tetragonal RaAuTeF (P4/nmm, no. 129) / LDA / V/N 23.8 Å³/atom
tetragonal Hf2TaWSi2 (P-4m2, no. 115) / r²SCAN+SOC / density of states N(E) averaged over approximately EF ± 0.4 eV 0.358 states/eV per atom
trigonal MgAu2ZnAl (P3m1, no. 156) / GGA-PBEsol / calculated electronic band gap 0.00 eV
cubic Rb2BiIO6 (Fm-3m, no. 225) / GGA-PBEsol (remark: doubtful: two programs disagree under PBEsol) / formation energy -1.18 eV/atom
tetragonal RhCoP (P4/nmm, no. 129) / SOGGA / formation energy -0.77 eV/atom
trigonal TaTiSn2C4 (P3m1, no. 156) / LDA / V/N 14.5 Å³/atom
tetragonal Sb2O2Te (I4/mmm, no. 139) / r²SCAN+D3(BJ)-ATM / calculated electronic band gap 0.00 eV
BaSn2S3 (I4/mmm) / LDA (remark: doubtful: the gap is so narrow that the bands may be inverted) / electron band mass 0.10 m_0
trigonal AgRhS2 (P-3m1, no. 164) / r²SCAN / electron band mass 0.24 m_0
monoclinic La3YSc2Se3S3 (Cm, no. 8) / r²SCAN / formation energy -2.19 eV/atom
orthorhombic WSbO4 (Pnc2, no. 30) / HSE12s / density of states N(E) averaged over approximately EF ± 0.4 eV 0.250 states/eV per atom
Sc5TiW2Zn4 (I4mm) / GGA-PBEsol (remark: doubtful: the cell and its end members may not have kept one structure) / excess enthalpy over a mechanical mixture of P4/mmm Ti3WZn2 and P4/mmm Sc3WZn2 -16.30 meV per atom